Task: estimate the DFT-PBEsol result for Ga₄PBiSb₂ [Pmm2].
Answer: elastic Debye temperature 254.4 K

Task: estimate the DFT-PBEsol result for Mg₂CdZn₃Se₆ [P3m1].
Answer: elastic Debye temperature 231.3 K

Task: estimate the PBEsol+DMFT result for Ti₆AgSn [P6̄m2].
Answer: calculated band gap 0.00 eV

Task: estimate the r²SCAN+D4 result for In₃AsS₃ [Cm] (uniaxial strain ∥ [001]: +4.5%, transverse dimensions constant).
Answer: calculated band gap 0.47 eV